DFT results

Compound	Case	Functional	Remark	⁸⁹Y hyperfine A-tensor eigenvalue of smallest magnitude [MHz]	Intermediate-magnitude principal component of A(⁸⁹Y) [MHz]	Yttrium-89 principal hyperfine coupling of greatest magnitude [MHz]
C-type yttrium oxide	Si replacing Y (Si_{Y}), charge 0, spin 1/2, on the Y site with 6 O at a mean 2.28 Å, about C1 symmetry, nucleus: Y with 6 O at 2.20 to 2.65 Å, with the most spin	HSE06	hardly checked against measurements for such a metal; this charge is never the stable one; the orbital term is left out, and may be large; the isotropic part lacks core polarization	-75.0	-76.2	-88.3